| Compound | System | Theory | Remark | Result |
|---|---|---|---|---|
| clean TiN(100) surface | bis(ethylcyclopentadienyl)ruthenium adsorbed on a full inhibitor layer of pyrrole (bound by pyrrole → C4H4N* + ½ H2; 3.9 per nm²), surface cell area 1.78 nm² | rev-vdW-DF2//r2SCAN+rVV10 | not checked against measurements; its electronic state is in doubt | adsorption energy of the intact molecule, negative when bound -0.60 eV |
| amorphous HfO2 with 6.7 OH per nm² | reaction O-H* + InMe3 → O-InMe2* + CH4 (InMe3 = trimethylindium) at a full inhibitor layer of butanethiol (bound by BuSH + OH* → C4H9S* + H2O; 3.3 per nm²), 1.19 nm² cell | HSE06-D3(BJ)//r2SCAN+rVV10 | not checked against measurements; one patch of a glass that a learned potential made | E_TS relative to the separated reactants -0.23 eV; activation barrier from the adsorbed state 0.72 eV; shift of the transition-state energy by the inhibitor, inhibited less uninhibited surface, each at its best site 0.60 eV; reaction energy from the separated reactants to the adsorbed products -2.14 eV; overall energy change of reaction from isolated reactants to isolated products -1.98 eV |
| bare W(110) | reaction Hf(NMe2)4 → Hf(NMe2)3* + NMe2* (Hf(NMe2)4 = tetrakis(dimethylamido)hafnium) at a full inhibitor layer of acetone (bound by acetone → C3H5O* + ½ H2; 4.7 per nm²), less one molecule per cell,, 1.48 nm² cell, gas at 10 Pa | transition-state theory on optB88-vdW//r2SCAN+rVV10 | not checked against measurements; from a constrained structure, not a true saddle; with estimated vibrations | log10(k/s⁻¹) from the adsorbed state at 250 °C -1.6 |
| amorphous SiO2 with 4.1 OH per nm², carrying the product of O-H* + Ru(acac)2(CO)2 → O-Ru(acac)(CO)2* + Hacac | reaction Ru(acac)(CO)2* + H2 → RuH(CO)2* + Hacac, 1.45 nm² surface unit cell, gas-phase pressure of 10 Pa | transition-state theory on ωB97M-V//r2SCAN+rVV10 | not checked against measurements; one patch of a glass that a learned potential made; the precursor's own reaction is doubtful; the slab has a lower form | log10(r_net / s⁻¹) per site at 150 °C, competing reactions neglected -1.2; log10(r_net / s⁻¹) per site at 250 °C, competing reactions neglected -0.4; log10(r_net / s⁻¹) per site at 350 °C, competing reactions neglected 0.0; log10(r_net / s⁻¹) per site at 450 °C, competing reactions neglected 0.3 |
| clean Ru(0001) | reaction Ru(tmm)(CO)3 → Ru(tmm)(CO)3* (between the inhibitors; Ru(tmm)(CO)3 = tricarbonyl(trimethylenemethane)ruthenium) at a full inhibitor layer of acetone (bound by acetone → C3H5O* + ½ H2; 4.4 per nm²), less one molecule per cell,, 1.57 nm² surface unit cell, gas-phase pressure of 10 Pa | transition-state theory on r2SCAN+rVV10 | not checked against measurements; a lower path may exist; from a constrained structure, not a true saddle; the inhibitors move aside, over an unknown barrier; the top may be a constrained point on the way into the layer; with estimated vibrations | log10(r_net / s⁻¹) per site at 150 °C, competing reactions neglected -0.4; log10(r_net / s⁻¹) per site at 250 °C, competing reactions neglected -0.5; log10(r_net / s⁻¹) per site at 350 °C, competing reactions neglected -0.5 |
| clean Cu(111) | reaction Ru(tmm)(CO)3 → Ru(tmm)(CO)2* + CO* (Ru(tmm)(CO)3 = tricarbonyl(trimethylenemethane)ruthenium) at a full inhibitor layer of hexafluoroacetylacetone (enol) (bound by Hhfac → C5HO2F6* + ½ H2; 2.7 per nm²), less one molecule per cell,, surface cell area 1.48 nm² | r2SCAN+rVV10 | not checked against measurements; the inhibitors move aside, over an unknown barrier | shift of the transition-state energy by the inhibitor, inhibited less uninhibited surface, each at its best site -0.27 eV |